PBEsol on rescaled r2SCAN geometries run on Ni3Si (Pm-3m, cubic), iodine at an interstitial site, another low site, I takes a site of Si and pushes that atom out, I next to 12 Ni, host Si/Ni displaced off the lattice sites, 0.02 Å from the nearest ideal Si site (remark: not checked against measurements; the lowest interstitial has a host atom off its site, which may take a high barrier to reach; the whole cell distorts with the interstitial, so it may depend much on the cell's size; the small cell strains the interstitial, raising its energy) finished: energy relative to the lowest-energy r2SCAN site, with I beside 12 Ni neighbors and host Ni/Si displaced from lattice sites, ZPE excluded = 0.07 eV
r2SCAN + harmonic transition-state theory run on As dangling bond backed by two Ga and one As, near the Al2O3/As-terminated GaAs(001) interface, 1.2 Å into the GaAs from interface 1, the upper As-terminated (001) face of GaAs against Al2O3, total charge -1, reaction: As-H + H in a bond of the channel → bare As + H2 (remark: one path at one site in one model; the bonds that change differ from those named; only H's modes are counted, with one too many at the saddle; no tunnelling; not checked against measurements) finished: factor by which the forward reaction is faster with hydrogen than with deuterium at 125 °C = 1.2, factor by which the forward reaction is faster with hydrogen than with deuterium at 400 °C = 1.1, factor by which the reverse reaction is faster with hydrogen than with deuterium at 125 °C = 1.8, factor by which the reverse reaction is faster with hydrogen than with deuterium at 400 °C = 1.5
r2SCAN+rVV10//rev-vdW-DF2 run on reaction Sc(MeCp)3(g) + SiH3CH3(g) → ScSi(s) + 3 cyclo[C(CH2)CHCHCHCH](g) + 5/2 H2(g) + CH4(g) (remark: this method missed its lab check, putting depositions too far uphill) finished: reaction energy without zero-point or thermal corrections = 5.85 eV, Gibbs reaction energy at 200 °C, all gases at 1 bar each = 2.49 eV, Gibbs reaction energy at 300 °C, all gases at 1 bar each = 1.89 eV, Gibbs reaction energy at 400 °C, all gases at 1 bar each = 1.29 eV
rev-vdW-DF2 run on HI adsorbed on Ir(111) precovered with 2.9 CH2CHCH2 per nm², 1.03 nm² cell (remark: an adsorbed state may be short-lived) finished: Bader charge on the adsorbate (net) = -0.33 e, adsorbate-induced work function change = 1.00 eV, highest unscaled harmonic adsorbate frequency ω_max = 1073 1/cm
rev-vdW-DF2 run on amorphous SiO2 with 4.1 OH per nm², band of the Si-O stretch of OH bonded to Si (mixed with the motion of the slab's own bonds; one mode per cell) at the reacting site before the step O-H* + O-Hf(OMe)3* → (O)2Hf(OMe)2* + MeOH (earlier: Hf(OMe)4 monomer binds at O-H and loses OMe as MeOH), 1.5 nm² cell (remark: one small patch, and a learned potential made the glass) finished: mean length of the bonds involved in the stretch = 1.623 Å
HSE06 run on monoclinic ZrO2 (P21/c, monoclinic), complex of a magnesium atom occupying a zirconium lattice site and a chlorine atom occupying an oxygen lattice site, charge -2, spin 1/2, on the O site with 3 Zr at a mean 2.09 Å, about C1 symmetry, nucleus: Zr with 7 O at 2.03 to 2.28 Å, 3.98 Å from the atom with the most spin finished: integrated spin magnetization in the atom's Voronoi volume = 0.023 electrons, net s-electron spin within the atom's projector augmented-wave sphere = 0.002 electrons, atomic d spin population ρd (PAW sphere) = 0.018 electrons
LC-ωPBE-D3(BJ)/SMD//B3LYP-D4 run on Si-H bond of Si(SiH3)2(OH)-H, a model cluster for silicon, oxidized by aqueous H2O2 in the presence of F⁻, 3 additional explicit water molecules, 1 M preassociated etchant, stepwise oxidation (remark: this method missed its lab check) finished: relative Gibbs energy of the pre-reactive complex (25 °C, separated reactants as zero) = 13.1 kJ mol⁻¹, free energy of the adduct intermediate relative to the isolated reactants at 25 °C = 47.7 kJ mol⁻¹, Gibbs free energy of TS2 (H–O formation, Si–H and O–O cleavage, H transfer) relative to the separated reactants at 25 °C = 116.1 kJ mol⁻¹, ΔG(separated reactants → product complex) at 25 °C = -421.2 kJ mol⁻¹
PBEsol (partly with r2SCAN force constants) + T-matrix and Boltzmann transport run on 4H-SiC, tungsten atom occupying a silicon lattice site, 4H polytype, quasi-cubic (k) Si site, charge state +1, 1 unpaired electron, no free-carrier scattering, 1×10²⁰ cm⁻³, 300 K, RTA (remark: the same calculation in r2SCAN missed its lab check on dopants that give free carriers; the defect's scattering is probably a little low; leaves out scattering by the defect's spin or reorientation; rough, as its electronic state depends on the k-points; the force constants are rough; sensitive to a small gap between the defect's levels) finished: frequency below which phonons carry 50% of the heat = 7.2 THz, phonon MFP at 50% thermal conductivity accumulation = 45 nm
RPBE//rev-vdW-DF2 run on the reaction SiI2OCH(CH3)2* → SiIOCH(CH3)2* + I* on Si-terminated C49-TiSi2(021) (axes a < c < b) (remark: not checked against measurements) finished: ΔrE for separately adsorbed species = -0.70 eV
rev-vdW-DF2 run on SiH3SiH2SiH2 adsorbed on Ru/Si-terminated CsCl-type RuSi(110) precovered with 3.1 PF3 per nm², 0.97 nm² of surface per periodic cell (remark: an adsorbate has partly split) finished: Bader charge on the adsorbate (net) = 0.43 e, adsorbate-induced work function change = -0.34 eV, highest unscaled harmonic adsorbate frequency ω_max = 2195 1/cm
detailed balance with unit sticking on rev-vdW-DF2 run on Ru(Me-amd)2(CO)2 adsorbed on Al-terminated RuAl(100), Me-amd: N,N'-dimethylacetamidinate (remark: this method missed its lab check on binding energies) finished: common logarithm of the desorption rate coefficient k_des in s⁻¹ at 200 °C = -1.2, common logarithm of the desorption rate coefficient k_des in s⁻¹ at 300 °C = 2.9
harmonic transition-state theory on r2SCAN+rVV10//rev-vdW-DF2 run on the reaction Al(C2H5)3I* → Al(C2H5)3* + I* on Al-terminated D023-ZrAl3(110) (remark: the same calculation in rev-vdW-DF2 missed its lab check on barriers; only an estimate, as no saddle converged) finished: lg(k_fwd/s⁻¹) at 200 °C = 4.7, lg(k_fwd/s⁻¹) at 300 °C = 6.1, lg(k_fwd/s⁻¹) at 400 °C = 7.0, log10(k_rev/s⁻¹) at 300 °C, per site at unit coverages = 1.3